DFT results

orthorhombic Ta3W3Li4 (Amm2) by HSE06 (remark: doubtful: the cell and its end members may not have kept one structure) → mixing energy relative to Ta3Li2 and W3Li2 in the I4/mmm structure 48.56 meV per atom
orthorhombic TaW5Li4 (Cmmm) by PBEsol (remark: doubtful: the cell and its end members may not have kept one structure) → mixing energy relative to Ta3Li2 and W3Li2 in the I4/mmm structure 37.74 meV per atom